First-principles data

Crystal & Symmetry & System & Theory & Remark & Result \\
\hline
BaAu$_{2}$GeSe$_{4}$ & I222, No. 23 & - & PET-MAD-S 1.6 (machine-learned potential) & - & atomic volume 28 Å3/atom \\
Hf2PTe2 & R-3m & on the lattice of Hf2PSe2 & rVV10 & without LO-TO splitting & highest-frequency Γ mode without LO–TO splitting 363 1/cm \\